Calculations on a nearest-neighbor B_Si–P_Si pair in alpha-quartz silicon(IV) oxide (charge +1, spin 1/2, about C1 symmetry, nucleus: O with 2 Si at 1.61 to 1.62 Å, 4.47 Å from the atom with the most spin) with PBEsol on HSE06 geometries yield a ¹⁷O Fermi contact term of -3.97 MHz, a ¹⁷O anisotropic hfi parameter (A∥ − a)/2 of -5.73 MHz, an oxygen-17 quadrupole coupling constant (QCC) of -4.98 MHz and a spin density integrated over the atom's Voronoi cell of 0.035 electrons. With hybrid DFT (HSE06), we obtain for Ni_i in monoclinic hafnium dioxide (charge -1, spin 1/2, about C1 symmetry, nucleus: O with 4 Hf at 2.10 to 2.26 Å and 1 Ni at 2.14 Å, 2.14 Å from the atom with the most spin) (remark: this charge is never the stable one) a ¹⁷O Fermi contact term of -57.7 MHz, a ¹⁷O anisotropic hfi parameter (A∥ − a)/2 of -10.3 MHz, an oxygen-17 quadrupole coupling constant (QCC) of 1.52 MHz, a nuclear quadrupole coupling asymmetry η of 0.41, a spin density integrated over the atom's Voronoi cell of 0.066 electrons and a s contribution to the site's PAW-sphere spin magnetisation of 0.006 electrons. Calculations on Mg_Al in α-aluminium oxide (charge 0, spin 1/2, about C1 symmetry, nucleus: O with 3 Al at 1.81 to 1.93 Å and 1 Mg at 1.94 Å, 2.95 Å from the atom with the most spin) with hybrid DFT (HSE06) yield a ¹⁷O Fermi contact term of -1.29 MHz, a ¹⁷O anisotropic hfi parameter (A∥ − a)/2 of -3.66 MHz, an oxygen-17 quadrupole coupling constant (QCC) of 2.52 MHz, a nuclear quadrupole coupling asymmetry η of 0.36, a spin density integrated over the atom's Voronoi cell of 0.019 electrons and an integrated p spin density inside the atomic PAW sphere of 0.017 electrons. With PBEsol on HSE06 geometries, we obtain for Cl_O in m-zirconium oxide (charge +2, spin 1/2, on the O site with 3 Zr at a mean 2.09 Å, about C1 symmetry, nucleus: O with 3 Zr at 2.06 to 2.15 Å, 2.66 Å from the atom with the most spin) (remark: this charge is never the stable one) a ¹⁷O Fermi contact term of -3.76 MHz, a ¹⁷O anisotropic hfi parameter (A∥ − a)/2 of -9.16 MHz, an oxygen-17 quadrupole coupling constant (QCC) of 0.78 MHz and a spin density integrated over the atom's Voronoi cell of 0.058 electrons. Calculations on a vacancy of Zn in InGaZnO4 (P2/m) (Ga and Zn ordered in rows, charge -1, spin 1/2, about Cs symmetry, nucleus: O with 1 Zn at 2.02 Å and 3 In at 2.15 to 2.19 Å, 2.71 Å from the atom with the most spin) with r²SCAN on HSE06 geometries (remark: this charge is never the stable one; in a test radical the isotropic part was over 25% off the all-electron value) yield a ¹⁷O Fermi contact term of -3.46 MHz and a ¹⁷O anisotropic hfi parameter (A∥ − a)/2 of -11.4 MHz. With DD-PBE0 on HSE06 geometries, we obtain for Ti_Hf in ordered Hf0.5Zr0.5O2 (#7) (polar orthorhombic phase, Hf and Zr in alternate (001) planes, charge -2, spin 1, about C1 symmetry, nucleus: O with 2 Zr at 2.03 to 2.17 Å and 1 Hf at 2.10 Å, 3.59 Å from the atom with the most spin) a ¹⁷O Fermi contact term of -2.52 MHz, a ¹⁷O anisotropic hfi parameter (A∥ − a)/2 of -0.66 MHz, an oxygen-17 quadrupole coupling constant (QCC) of 1.32 MHz and a spin density integrated over the atom's Voronoi cell of 0.013 electrons.